compound & case & theory & remark & result \\
\hline
bcc W(001)/O (14.9 atoms/nm²)/bcc W(001) interface & stack given from the bottom upwards, close-packed rows aligned & DFT (r2SCAN) & an idealized interface & average net charge of the interlayer's oxygen atoms from Bader partitioning -1.22 e; shortest O–W interatomic distance 2.01 Å \\
the bcc Mo(110) / 14.2 O atoms per nm² / bcc Mo(110) junction & listed from the bottom up, close-packed rows parallel & DFT (r2SCAN) & an idealized interface & average net charge of the interlayer's oxygen atoms from Bader partitioning -1.17 e; shortest O–Mo interatomic distance 2.04 Å \\
bcc-Mo(110)/fcc-Cu(111) interface at an interfacial O coverage of 28.4 atoms nm⁻² & bottom-up sequence, lattice matching 11:14 (surface cells), largest strain 1.7%, in-plane rotation of close-packed rows 4° per successive crystal & DFT (r2SCAN) & an idealized interface & average net charge of the interlayer's oxygen atoms from Bader partitioning -1.09 e; shortest O–Cu interatomic distance 1.97 Å; shortest O–Mo interatomic distance 1.72 Å \\